Task: estimate the MACE-MPA-0 (machine-learned potential) result for NiPtAl₂O₈ [Pmmm].
Answer: volume 10.1 Å³ per atom

Q: What does HSE06+D3 give for InSbS [Pm]?
A: The volume is 31.4 Å³ per atom.

Q: What does SevenNet-l3i5 (machine-learned potential) give for Zr₄Ir₃Co [Pm]?
A: The volume is 18.1 Å³ per atom.

Q: What does EAM (force field) give for CoAl [P2₁3]?
A: The volume is 14.0 Å³ per atom.

Q: What does HSE06 give for RbCdBiCl₆ [P312]?
A: The volume is 34.3 Å³ per atom.

Q: What does HSE06 give for BaPtTe [Cmcm]?
A: The volume is 28.9 Å³ per atom.

Q: What does PET-OMat-S (machine-learned potential) give for AgFeRh4AlGa [I-4m2]?
A: The volume is 14.2 Å³ per atom.

Task: estimate the MACE-MPA-0 (machine-learned potential) result for CrPd₄ [I4/m] (remark: not the ground state).
Answer: volume 15.2 Å³ per atom

Q: What does PET-OMAD-S (machine-learned potential) give for PdAg₅ [Cmmm]?
A: The volume is 16.2 Å³ per atom.

Task: estimate the PBEsol result for La₆Al₇ [R3̄m].
Answer: volume 24.3 Å³ per atom

Q: What does HSE06 give for SrCo₂O₃ [Cmmm]?
A: The volume is 13.1 Å³ per atom.

Task: estimate the r2SCAN result for In3Al2P3Sb2 [Cm].
Answer: volume 26.8 Å³ per atom

Q: What does MACE-MPA-0+D3(BJ) (machine-learned potential) give for Mg₄TeSeCl₄ [C2/m]?
A: The volume is 22.6 Å³ per atom.

Q: What does PBEsol give for Sr₂FePtSn₆ [Amm2]?
A: The volume is 24.8 Å³ per atom.

Task: estimate the r2SCAN result for In₂AlPBi₂ [I4̄m2].
Answer: volume 31.8 Å³ per atom

Task: estimate the SevenNet-l3i5 (machine-learned potential) result for MgBeCdSe₃ [Cc].
Answer: volume 24.1 Å³ per atom

Task: estimate the LDA result for ZrS₃ [P2₁/m].
Answer: volume 19.5 Å³ per atom

Task: estimate the PET-MAD-S 1.6 (machine-learned potential) result for YZr₃C₂S₂ [P3m1].
Answer: volume 16.3 Å³ per atom

Q: What does PBEsol give for ordered CdS₀.₅Se₀.₅ [I4̄2d]?
A: The volume is 26.5 Å³ per atom.

Q: What does PET-OMat-S (machine-learned potential) give for Sn₃Ge₃Si₅C [Cm]?
A: The volume is 22.8 Å³ per atom.

Task: estimate the optPBE-vdW result for PdPt₇Sn [Imm2].
Answer: volume 16.3 Å³ per atom

Q: What does BEEF-vdW give for V₂MoAl [Ama2]?
A: The volume is 14.4 Å³ per atom.

Task: estimate the PBEsol result for Ti₂Si [I4/mcm].
Answer: volume 15.1 Å³ per atom

Task: estimate the r2SCAN result for Mg₂Cd₃AgCu₂ [C222].
Answer: volume 17.3 Å³ per atom